| Formula | Symmetry | Case | Functional | Remark | Extrinsic diffusion activation energy (fixed vacancy concentration) [eV] |
|---|---|---|---|---|---|
| intermetallic Mo₃Al | No. 223 | vacancy-assisted Y migration, on Mo's site, paired with a vacancy of Mo | RPBE on r²SCAN geometries | the same calculation in r2SCAN missed its lab check | 2.73 |